crystal & symmetry & theory & remark & magnetic moment [Bohr magnetons per atom] \\
\hline
PbSn$_3$Se$_4$ & No. 11 & r²SCAN+rVV10 & - & 0.0 \\
K3SnBi2 & Cmcm & r²SCAN+rVV10 & - & 0.0 \\
SrAuAl$_3$ & No. 107 & r²SCAN & - & 0.0 \\
SrGd2ThAs4 & P2/c & r²SCAN+rVV10 & the magnetic order is undecided & 0.0 \\
CsSr$_2$I$_5$ & No. 14 & HSE & - & 0.0 \\
NaAlBiSb3 & Pnma & r²SCAN+rVV10 & - & 0.0 \\
TbB$_3$O$_6$ & No. 29 & r²SCAN & 4f moments left out & 0.0 \\
VCr$_3$B$_8$ & No. 6 & GGA-PBEsol & - & 0.0 \\
CsAlS$_2$ & No. 15 & r²SCAN & - & 0.0 \\
Cs$_2$Li$_2$HfO$_4$ & No. 12 & HSE & - & 0.0 \\
Nb2ReB2 & P4/mbm & GGA-PBEsol & - & 0.0 \\
β-LiRhO$_2$ & - & r²SCAN & - & 0.0 \\
CuNbO$_3$ & No. 161 & r²SCAN+U & - & 0.0 \\
Zr8S13Cl & R3 & r²SCAN & - & 0.0 \\
BeSiAs$_2$ & No. 112 & r²SCAN & - & 0.0 \\
PtTeSe & No. 156 & vdW-DF3-opt2 & - & 0.0 \\
AuInO$_2$ & No. 166 & HSE & - & 0.0 \\
Hg$_2$CdZnS$_4$ & No. 31 & r²SCAN+rVV10 & - & 0.0 \\
MoZn$_2$Al & No. 139 & GGA-PBEsol & - & 0.0 \\
YbB & No. 63 & r²SCAN+D4 & - & 0.0 \\
Hf$_8$S & No. 189 & GGA-PBEsol & - & 0.0 \\
tetragonal PbVO$_3$ & - & r²SCANh & - & 0.0 \\
CuPd2O3 & Cccm & r²SCAN+rVV10 & - & 0.0 \\
(NH$_4$)$_2$SiF$_6$ & No. 87 & rev-vdW-DF2 & - & 0.0 \\